Simulation summary

In the lab, Si0.5Ge0.5 (alloy, amorphous) shows an optical gap of 1.43 eV (film, hydrogenated a-Si,Ge:H, about 50 at.% Ge, magnetron sputtered, Tauc plot). We ran r2SCAN meta-GGA on SiGe [Pm] (-0.8% uniaxial strain along [010]) and found that its calculated band gap is 0.5 eV.